Calculated properties

- a-La0.8Al0.2O1.5–GaN interface: r²SCAN with hybrid band edges (remark: a learned potential made the glass) valence band offset (barrier for holes from the semiconductor into the insulator) 0.501 eV